First-principles data

compound & symmetry & theory & ΔHf [eV/atom] \\
\hline
Ca₂PN₃ & No. 64 & PET-OMAD-S (machine-learned potential) & -1.28 \\
ordered Cd₀.₇₅Hg₀.₂₅Se & No. 38 & GGA-PBEsol & -0.47 \\